Computed values

Calculations on HfZrFe2Cu (Cc) with LDA yield a density of states within about 0.4 eV of the Fermi energy of 1.095 states/eV per atom. With r2SCAN+SOC, we obtain for InTi₂S (R3̄m, no. 166) a density of states within about 0.4 eV of the Fermi energy of 0.804 states/eV per atom. Calculations on Al₁₂NiCu₃Nb₈ (R3̄m, no. 166) with HSE06 yield a density of states within about 0.4 eV of the Fermi energy of 0.255 states/eV per atom. With PBEsol, we obtain for gold substituting for palladium (Au(Pd)) (site 2 of 3) in Pd₄CaSr₂Sb₃ (C222, no. 21) (1 in 12) a density of states within about 0.4 eV of the Fermi energy of 0.436 states/eV per atom. With r2SCAN, we obtain for tungsten substituting for tantalum (W(Ta)) in Rh₃Nb₂Ta (P4/mmm, no. 123) (1 in 4) a density of states within about 0.4 eV of the Fermi energy of 0.754 states/eV per atom. Calculations on neutral antisite sulfur on the selenium sublattice (S(Se)) (site 1 of 2) in VMo₃S₆Se₂ (P3m1, no. 156) (36-atom cell) with LDA yield a density of states within about 0.4 eV of the Fermi energy of 0.203 states/eV per atom, a spin polarisation of the electronic states near the Fermi level of -10.75 %, a cell spin magnetic moment of 1.685 μ_B and a maximum spin magnetic moment on a single atom of 0.650 μ_B. Calculations on sulfur substituting for oxygen (S(O)) (6-fold site) in Ta₂PbBaO₆ (Cmmm, no. 65) (1 in 18) with vdW-DF-C09 yield a density of states within about 0.4 eV of the Fermi energy of 0.311 states/eV per atom. With r2SCAN+rVV10, we obtain for a neutral vacancy on the titanium sublattice (V(Ti)) in RuMoTi₂ (P4/mmm, no. 123) (32-atom cell) a density of states within about 0.4 eV of the Fermi energy of 0.751 states/eV per atom. With HSE06, we obtain for Pd₂Ge (P31m, no. 157) a density of states within about 0.4 eV of the Fermi energy of 0.181 states/eV per atom. Calculations on Ta2Nb3VC3 (P3m1) with GAM yield a density of states within about 0.4 eV of the Fermi energy of 0.433 states/eV per atom. With OFR2, we obtain for nickel substituting for gold (Ni(Au)) in Au₂YMg (Fm3̄m, no. 225) (1 in 16) a density of states within about 0.4 eV of the Fermi energy of 0.545 states/eV per atom. Calculations on a neutral vacancy on the strontium sublattice (V(Sr)) in Rh₄MgSr (F4̄3m, no. 216) (24-atom cell) with HSE03 yield a density of states within about 0.4 eV of the Fermi energy of 0.563 states/eV per atom. With r2SCAN-L, we obtain for neutral antisite copper on the platinum sublattice (Cu(Pt)) (next to 3 Au, 6 Cu and 3 Pt) in Cu₄Au₂Pt₃ (C2/m, no. 12) (36-atom cell) a density of states within about 0.4 eV of the Fermi energy of 0.416 states/eV per atom. With r2SCAN, we obtain for Zr4V8W4C7N (Fmm2) a density of states within about 0.4 eV of the Fermi energy of 0.464 states/eV per atom and an energy of mixing ΔE_mix (reference states: ZrV₂WN₂ and ZrV₂WC₂, both in space group Pmma) of 9.281 meV/atom. Calculations on SnFe₃Ta₂ (P6₃/mmc, no. 194) with r2SCAN yield a density of states within about 0.4 eV of the Fermi energy of 0.769 states/eV per atom, a spin polarisation of the electronic states near the Fermi level of 41.90 % and a maximum spin magnetic moment on a single atom of 2.382 μ_B. With HISS, we obtain for neutral antisite vanadium on the niobium sublattice in Mo₂VNb (Fm3̄m, no. 225) (32-atom cell) a density of states within about 0.4 eV of the Fermi energy of 0.618 states/eV per atom.